Simulation summary

InAlSr₂ in Cm | r2SCAN | mass per unit volume: 3.350 g/cm³ | avg. NN distance r_NN: 3.079 Å | average distance between Al and its 3 nearest neighbours: 2.683 Å | average distance between In and its 3 nearest neighbours: 2.683 Å
Ag₆PdMg in Fmmm | r2SCAN | mass per unit volume: 9.526 g/cm³ | average distance between Ag and its 12 nearest neighbours: 2.888 Å
GaAl₃N₃P in Pm | r2SCAN | mass per unit volume: 3.661 g/cm³ | avg. NN distance r_NN: 1.957 Å | a-axis length: 5.363 Å | b: 3.297 Å | lattice parameter c: 5.738 Å | β (conventional cell): 90.07 degrees
In₂Sc₄LuY₃N₁₀ in C2 | HSE06 | mass per unit volume: 6.444 g/cm³ | avg. NN distance r_NN: 2.289 Å | a-axis length: 5.700 Å | b: 16.60 Å | lattice parameter c: 5.729 Å | β (conventional cell): 109.5 degrees
Sn₃Si₂ in R3m | r2SCAN | mass per unit volume: 4.771 g/cm³ | avg. NN distance r_NN: 2.574 Å | a-axis length: 4.331 Å | lattice parameter c: 52.99 Å | average distance between Si and its 4 nearest neighbours: 2.595 Å
Al4GaB5P8As2 in Cm | r2SCAN | mass per unit volume: 3.203 g/cm³ | avg. NN distance r_NN: 2.129 Å | a-axis length: 29.79 Å | b: 3.550 Å | lattice parameter c: 6.185 Å | β (conventional cell): 93.79 degrees
Zn₅MgCd₂Te₈ in Cm | HSE06 | mass per unit volume: 5.337 g/cm³ | avg. NN distance r_NN: 2.689 Å | a-axis length: 12.57 Å | b: 8.876 Å | lattice parameter c: 8.907 Å | β (conventional cell): 90.02 degrees
GaAgV₂ in P2₁/m | r2SCAN | mass per unit volume: 7.868 g/cm³ | avg. NN distance r_NN: 2.567 Å | a-axis length: 4.266 Å | b: 3.123 Å | lattice parameter c: 8.885 Å | β (conventional cell): 94.81 degrees